- LaCuPdAu (space group Pmmm): PET-OMAD-S (machine-learned potential) ΔEf -0.31 eV per atom
- TaW7 (space group P4/mmm): MACE-MPA-0 (machine-learned potential) ΔEf -0.05 eV per atom
- GaAlBN3 (space group Imm2): rSCAN (remark: doubtful: it includes the strain energy of another functional's geometry) ΔEf -0.87 eV per atom
- CaRhPtO6 (space group P312): r2SCAN ΔEf -1.24 eV per atom